Calculated properties

* cubic Cs2KGdBr6 (Fm-3m, #225): r2SCAN+rVV10 volume 39.9 Å³ per atom
* monoclinic LiNbAs2O6 (C2, #5): r2SCAN+SOC VB spin splitting 14 meV, conduction-electron spin splitting 7 meV, spin-splitting coefficient α for conduction electrons 0.09 eV Å
* trigonal BaBPO5 (P3_121, #152): r2SCAN EFG tensor eigenvalue V_zz for Ba -11.2 ×10²¹ V/m², η of the EFG at Ba 0.10, Ba quadrupolar coupling constant C_Q (absolute value) 64.2 MHz, highest ν_NQR(Ba) 32.1 MHz, EFG tensor eigenvalue V_zz for B -0.85 ×10²¹ V/m², η of the EFG at B 0.73
* rhombohedral Mg2Zn3Si (R-3m, #166): r2SCAN elastic shear modulus 22.3 GPa, elastic modulus (E) 60.8 GPa, Poisson's ratio ν 0.36, mass per unit volume 4.63 g/cc, modulus of hydrostatic compression 72.1 GPa, elastic anisotropy index Aᵁ 0.55
* orthorhombic Sc2VC3 (Pbam, #55): r2SCAN formation energy -0.63 eV atom⁻¹
* rhombohedral Tl2PbOsO6 (R-3, #148): r2SCAN theoretical E_g^dir 0.47 eV, theoretical E_gap with SO coupling 0.14 eV
* orthorhombic Ti3O3N2 (Cmc2_1, #36): r2SCAN elastic shear modulus 89.4 GPa, elastic modulus (E) 233 GPa, Poisson's ratio ν 0.30, mass per unit volume 3.97 g/cc, modulus of hydrostatic compression 197 GPa, elastic anisotropy index Aᵁ 0.37
* AuBi3 (P21/m): r2SCAN+rVV10 lightness in the CIE L*a*b* color space 89, color coordinate a* 0.00, b* (CIELAB color) 1, chroma (C*_ab) 1
* tetragonal LiNbPt6 (P4/mmm, #123): r2SCAN EFG tensor eigenvalue V_zz for Li 0.04 ×10²¹ V/m², η of the EFG at Li 0.00, Li quadrupolar coupling constant C_Q (absolute value) 0.043 MHz, highest ν_NQR(Li) 0.022 MHz, EFG tensor eigenvalue V_zz for Nb -0.51 ×10²¹ V/m², η of the EFG at Nb 0.00
* tetragonal LaFeO3 (P4mm, #99): r2SCAN+U m_h (∥ ab) 0.93 m_e, c-axis hole effective mass 0.92 m_e
* tetragonal CaAgTeF (P4/nmm, #129): r2SCAN B_0 58 GPa
* orthorhombic BaAlSn (Pnma, #62): r2SCAN small-sphere absorption in water over the 400–700 nm range 13 μm²/μm³, small-sphere absorption in water over the 700–1350 nm range 6.3 μm²/μm³
* CsLiOs2O8 (C2/m): r2SCAN Cs 5p orbital occupancy per atom 6.0, band center ε_5p − E_VBM of occupied Cs states -8.11 eV, Os 5d orbital occupancy per atom 4.8, band center ε_5d − E_VBM of occupied Os states -7.22 eV, O 2p orbital occupancy per atom 4.7, band center ε_2p − E_VBM of occupied O states -4.78 eV
* orthorhombic BaZn2Ga (Amm2, #38): r2SCAN formation energy -0.32 eV atom⁻¹
* monoclinic Cs2MoO2S2 (P2_1/c, #14): r2SCAN+rVV10 Mo–O nearest-neighbor distance 1.74 Å, Mo–S nearest-neighbor distance 2.22 Å, Cs–O nearest-neighbor distance 3.03 Å
* Tb2O(SeO3)2 (P42/ncm): r2SCAN formation energy -2.35 eV atom⁻¹